H at an interstitial site in amorphous In-Ga oxide (In:Ga = 2:1 at. ratio) (mean over sites) was studied in DFT (r2SCAN) (remark: a learned potential made the glass; not checked against measurements), where its lowest single-hop barrier (charge +1, the proton moves to another O) equals 0.70 eV.
A C atom (in C5H7O2; bonded to 3 H and C; one of 2 alike) of reacted acetylacetone (enol) (split into C5H7O2 (on Zr) and H (on O)) on OH-terminated m-ZrO2(-111) (4.5 bridging OH nm⁻²) (coverage 0.75 per nm²) was studied in PBEsol ΔSCF on r²SCAN+rVV10 geometries (remark: its lab check passed, but had no case like this; other products may be lower), where its core-level C 1s binding energy (from the vacuum level of the adsorbate-free surface, calibrated to one measured line) equals 289.78 eV.
near-interfacial V_O in an amorphous SiO2/InGaZnO4 bilayer, both layers amorphous (1.2 Å into the amorphous InGaZnO4 from interface 2, at a site bonded to 3 In) was studied in HISS (remark: one site in one model; one charge is only metastable; the glass itself may hold the carrier; not converged with the cell's size; an unsure charge correction; the same calculation in HSE06 missed its lab check), where its transition level above valence band of amorphous InGaZnO4 (0/-2) equals 3.76 eV.
the decomposition of surface-bound CH3C(O)O to surface-bound CH2C(O)O and H on Ir(111) with 9.7 coadsorbed O atoms per nm² (1.03 nm² cell) was studied in optB88-vdW//rev-vdW-DF2 (remark: the same calculation in rev-vdW-DF2 missed its lab check on clean surfaces' barriers; the layer rearranges into a higher form than its reference, and a lower one may exist; the barrier may be too high, as the path starts above the reactants' lowest state; the search may have missed a lower arrangement of the layer), where its activation barrier from the adsorbed reactant equals 2.00 eV and its reverse activation barrier from the separately adsorbed products equals 0.61 eV.
The reaction NH3(g) + H* → NH2* + H2(g) (exchange with a surface group; the molecule's H atom bonds to the surface group's H atom, and the rest of the molecule stays on the surface) at a surface Al atom on H-terminated AlN(0001) (H on three top atoms in four, 1.00 nm² cell) was studied in r²SCAN+rVV10, where its zero-point correction to the activation barrier (from the adsorbed state) equals -0.13 eV, its zero-point correction to the transition-state energy (relative to the separated reactants) equals 0.01 eV, its zero-point correction to the adsorption energy before reaction equals 0.14 eV and its zero-point correction to the reaction energy (from the separated reactants to the separated products) equals -0.10 eV.
The band of the antisymmetric Si-O stretch of OH bonded to Si (mixed with the bend of OH bonded to Si; motion of the slab's own bonds; one mode per cell) at the reacting site before the step O-H* + SiMe3Cl → O-SiMe3* + HCl on a-SiO2 (4.1 OH/nm²) (1.5 nm² cell) was studied in rev-vdW-DF2 (remark: such values missed their lab check in r2SCAN+rVV10; one small patch, and a learned potential made the glass), where its harmonic wavenumber equals 1006 cm-1.
Within hybrid DFT (HSE06), antisite Si on the N sublattice (SiN) in β-Si3N4 (in its lowest form at each charge) (remark: not checked against measurements) is found to have a lowest principal value of the elastic dipole (positive if it expands the crystal) (charge +1, Fermi level at the valence band top) of 3.6 eV, a middle principal value of the elastic dipole (positive if it expands the crystal) (charge +1, Fermi level at the valence band top) of 34.1 eV and a highest principal value of the elastic dipole (positive if it expands the crystal) (charge +1, Fermi level at the valence band top) of 34.1 eV.
A C substitutional on Al (CAl) in ScAl7N8 (Cm, No. 8) (an ordered alloy, on the 2a site with 4 N neighbours at a mean 1.91 Å) was studied in r²SCAN with HSE06 band edges (remark: a charge may not be stable; an unsure finite-size correction; the host's gap may be too narrow; this method missed its lab check), where its transition level above valence band (-2/-3) equals 5.27 eV and its transition level below conduction band (-2/-3) equals 0.08 eV.
outward transport of oxygen atoms at the CoSi2 (111) facet terminated by silicon (2.0 O atoms/nm², from its most stable site 2.58 to 5.16 Å deep to that up to 2.58 Å deep) was studied in BEEF-vdW on rescaled rev-vdW-DF2 geometries (remark: not checked against measurements; the thin clean slab is slightly more stable with its upper planes slid), where its overall barrier (without zero-point energy) equals 0.92 eV.
Within RPBE on rescaled rev-vdW-DF2 geometries, W in place of one Co atom 0.9 Å below the Co/Si-terminated CoSi(100) surface (remark: the same calculation in rev-vdW-DF2 missed its lab check on pure metals) is found to have a segregation energy (from the like site 4.3 Å deep, negative if this site is favored) of -0.80 eV.
Within RPBE//rev-vdW-DF2, CCOH* dissociation to CCO* + H* at the (10-11) surface of ruthenium (remark: not checked against measurements) is found to have a reaction energy (each species adsorbed separately) of -0.74 eV.
Within r²SCAN-D4//ωB97X-D3(BJ), the gas-phase silylation Mo((CH3)3CN)2(N(CH3)2)2 + SiH4 → Mo((CH3)3CN)2(N(CH3)2)(SiH3) + HN(CH3)2 (remark: not checked against measurements) is found to have a reaction enthalpy at 298 K of 35.7 kJ/mol.
Within r²SCAN+rVV10, a 5-atom Ni cluster on CH3-terminated Si(111), with one CH3 per top-layer Si atom (lowest form found, unreacted with the surface) (remark: this method missed its lab check; an atom lies within the surface; may include a change of the surface itself; a larger cell may hold a lower, longer shape; the flat form isn't level) is found to have a binding energy per atom against isolated adatoms (positive if bound) of 0.01 eV and an energy to detach one atom as an isolated adatom of 0.42 eV.
an isolated neutral Al–Pb atom pair (lowest electronic state found, head-on collision, by centre-of-mass energy) was studied in scalar-relativistic MP2 (remark: not checked against measurements; lacks spin-orbit coupling, which matters here), where its distance of closest approach (at 1 eV) equals 1.997 Å, its distance of closest approach (at 3 eV) equals 1.870 Å, its distance of closest approach (at 10 eV) equals 1.629 Å, its distance of closest approach (at 30 eV) equals 1.361 Å and its distance of closest approach (at 100 eV) equals 1.070 Å.
the gas-phase dissociative ionization e⁻ + GaMe(iBu) → GaMe⁺ + iBu + 2 e⁻ was studied in ωB97M-V//ωB97X-D3(BJ) (remark: not checked against measurements), where its thermochemical threshold energy at 0 K equals 9.05 eV.
Within r²SCAN + harmonic transition-state theory, the Si_2O≡Si• center near the interface in model 2 of HfO2/SiO2 on Si(001) (0.5 Å into the Si from interface 1, the upper (001) face of Si against SiO2, total charge +1, reaction: Si-H + H on an anion → bare Si + H2) (remark: one path at one site in one model; the reactants have a lower arrangement; only H's modes are counted; no tunnelling; the same calculation in HSE06 missed its lab check) is found to have a kinetic isotope effect on the forward rate, hydrogen over deuterium (at 125 °C) of 4.6 and a kinetic isotope effect on the forward rate, hydrogen over deuterium (at 400 °C) of 2.7.
Within PBE0-D3(BJ), gaseous LaCl3(NMe3) is found to have a dipole moment of 4.28 D, a HOMO energy of -8.41 eV, a computed HOMO-LUMO gap of 7.33 eV, a zero-point energy of 329.0 kJ/mol, a standard entropy at 298 K of 478 J/(mol K) and a harmonic wavenumber of the strongest infrared band of 305 cm-1.
A Zn–Zn defect pair (ZnGa–ZnGa) in InGaZnO4 (P2/m, No. 10) (Ga and Zn ordered in rows, charge -1, spin 1/2, about Cs symmetry, nucleus: Ga with 5 O at 1.88 to 2.03 Å, 4.0 Å from the atom with the most spin, mean of 2 alike) was studied in PBEsol on HSE06 geometries (remark: the isotropic part lacks core polarization), where its isotropic ⁶⁹Ga hyperfine coupling a equals -6.79 MHz and its axial ⁶⁹Ga hyperfine coupling b (A∥ = a + 2b) equals 0.49 MHz.
Within rev-vdW-DF2//r²SCAN+rVV10, the reaction Al(OCH3)3* + 3 H* (on O) → Al vacancy holding 3 H + Al(OCH3)3(g) at a top Al atom (originally bonded to 3 O) on amorphous Al2O3 with an unpassivated surface (1.11 nm² cell) (remark: not checked against measurements; one patch of a glass that a learned potential made) is found to have a desorption energy of the etch product of 4.00 eV.
Within LC-ωPBE-D3(BJ)/SMD//B3LYP-D4, Si-O bond breaking by H2O, with assistance from H3PO4, in the water-solvated Si(OSiH3)3-OH cluster model of SiO2 (3 further explicit waters, etchant at 1 mol/L, an alternative to the lowest path found, associative path) (remark: this method missed its lab check) is found to have a Gibbs energy barrier at 25 °C (largest rise from the reactants or any minimum reached first) of 74.3 kJ/mol.
Within harmonic transition-state theory on r²SCAN+rVV10//rev-vdW-DF2, the reaction Al(CH3)2Cl* → Al(CH3)2* + Cl* on Cu(111) (remark: the same calculation in rev-vdW-DF2 missed its lab check on barriers) is found to have a log10 of the forward rate constant in s⁻¹ (200 °C) of 11.1, a log10 of the forward rate constant in s⁻¹ (300 °C) of 11.5, a log10 of the forward rate constant in s⁻¹ (400 °C) of 11.8, a log10 of the backward rate constant in s⁻¹ (300 °C, per site at unit coverages) of 11.7 and a log10 of the reaction probability per collision from the gas (300 °C) of 0.0.
Within rev-vdW-DF2, chd adsorbed on Si-terminated hexagonal MoSi2(10-11) (chd: 1,3-cyclohexadiene) is found to have a shortest bond from adsorbate C to surface Si of 1.93 Å and a longest C-C bond length within the adsorbate of 1.54 Å.
An N atom (bonded to C) of gaseous acetonitrile (MeCN) (isolated molecule) was studied in r²SCAN on r²SCAN+rVV10 geometries, where its Bader charge of N (ground state) equals -1.23 e and its Bader charge of N (with the core hole, counting its charge) equals -0.96 e.
Within DFT (r2SCAN), polar o-Hf0.5Zr0.5O2 co-doped with cation-site V (12.5%) and anion-site N (6.25%) (stress-free, one quasi-random Hf14Zr14V4O60N4 cell, single domain, axis 1 the long one and 3 along the polarization as counted from fluorite) (remark: not checked against measurements; the polar phase is strongly distorted) is found to have an elastic constant C11 of 235 GPa, an elastic constant C22 of 372 GPa, an elastic constant C33 of 351 GPa, an elastic constant C23 of 132 GPa, an elastic constant C13 of 61 GPa and an elastic constant C12 of 110 GPa.